Cd5Hg3Te8 (space group Pm), Pm order with 50% unlike pairs by PET-OMat-S (machine-learned potential) → energy relative to the Pm order with 33% unlike pairs 0.875 meV/atom
ordered GeS<sub>0.25</sub>Se<sub>0.25</sub>Te<sub>0.5</sub> (space group No. 8) by MACE-MPA-0 (machine-learned potential) (remark: doubtful: it includes the strain energy of another functional's geometry) → energy relative to the Pm order with 33% unlike pairs 0.499 meV/atom
ordered Ga<sub>0.25</sub>Al<sub>0.75</sub>N (space group No. 6), ordered Pm structure with 42% unlike-atom pairs by PET-MAD-S 1.6 (machine-learned potential) → energy relative to the Pm order with 33% unlike pairs -0.585 meV/atom